DFT results

Calculations on tetragonal CsRbRhCl₄Br₂ in I4̄m2 with PBEsol (remark: without LO-TO splitting) yield a maximum zone-center phonon frequency (no LO-TO splitting) of 323 cm-1. Calculations on hexagonal SrAu₂ in P6/mmm with PET-OMat-S (machine-learned potential) (remark: without LO-TO splitting) yield a maximum zone-center phonon frequency (no LO-TO splitting) of 121 cm-1. With PBEsol, we obtain for SrP6 in Pm-3m (remark: without LO-TO splitting) a maximum zone-center phonon frequency (no LO-TO splitting) of 505 cm-1. Calculations on orthorhombic SiGe₁₁ in C222 with SevenNet-0 (machine-learned potential) (remark: without LO-TO splitting) yield a maximum zone-center phonon frequency (no LO-TO splitting) of 293 cm-1.